{"compound": "the transition state of the gas-phase protolysis WH(CH3O)Cp2 + CH3OH → W(CH3O)2Cp2 + H2", "system": "singlet path", "method": "ωB97X-D3(BJ)", "forming H–H bond length [angstrom]": 1.04, "Mayer bond order for the newly forming hydrogen–hydrogen bond": 0.42}
{"compound": "pre-reactive complex in the gas-phase reaction of AlH(CH3)2 with CH3C(O)OH forming Al(CH3C(O)O)(CH3)2 and H2", "system": "total electron spin 0", "method": "ωB97X-D3(BJ)", "interatomic distance for the H-H bond made in the reaction [angstrom]": 1.37, "Mayer bond index for the H-H bond formed by the reaction": 0.22}